DFT results

With r²SCAN on HSE06 geometries, we obtain for a Nb-on-Hf substitution complexed with an O-site vacancy in monoclinic HfO2 (charge -3, spin 1, on the O site with 3 Hf at a mean 2.08 Å, about C1 symmetry, nucleus: Hf with 6 O at 2.11 to 2.46 Å and 1 Nb at 2.78 Å, 2.78 Å from the atom with the most spin) (remark: the ground state is unsure) a Voronoi spin population of the atom of 0.076 electrons. With HSE06, we obtain for a B-on-Si substitution complexed with a F-on-C substitution in 4H-SiC (P63mc) (4H polytype, charge +1, spin 1/2, on the hexagonal site of Si and the quasi-cubic site of C, about C1 symmetry, nucleus: Si with 1 F at 1.83 Å and 3 C at 1.83 to 1.85 Å, 3.47 Å from the atom with the most spin) (remark: this charge is never the stable one) a Voronoi spin population of the atom of 0.035 electrons, a s-projected spin magnetization within the atom's PAW sphere of 0.001 electrons and a PAW-sphere p spin population of the atom of 0.015 electrons.